Computed values

α-quartz silica, vacancy on the Si sublattice next to Zr substituting for Si (V_Si–Zr_Si), net spin 1 μB at charge +1 and 0 μB at charge 0 | HSE06 + one-dimensional multiphonon theory (remark: from an extrapolated curve; near or past the s-wave limit, so it only shows fast capture; such values missed their lab check badly, and real capture can be far faster) | hole trapping cross-section at room temperature, direct multiphonon mechanism, trap charge 0 before capture 5.1e-15 cm² | hole trapping cross-section at 150 K, direct multiphonon mechanism, trap charge 0 before capture 6.5e-15 cm² | hole trapping cross-section at 450 K, direct multiphonon mechanism, trap charge 0 before capture 4.4e-15 cm² | C_p (300 K, direct multiphonon capture, defect charge q = 0 before capture) 2.9e-08 cm³/s | E_a of the hole-capture cross-section σ_p(T) around 300 K (initial charge state q = 0) -0.01 eV
IGZO in P2/m, Sn substituting for Ga next to N substituting for O (Sn_Ga–N_O), with its cations ordered, on the O site with 2 Ga + 2 Zn neighbours at a mean 2.03 Å, net spin 1 μB at charge +1 and 0 μB at charge 0, in a metastable form at charge 0 | DD-r²SCAN + one-dimensional multiphonon theory with HSE06 coupling (remark: other routes probably dominate; depends on where the coupling is taken; such values missed their lab check badly, and real capture can be far faster) | direct multiphonon electron capture cross-section at room temperature, charge state +1 4.5e-16 cm²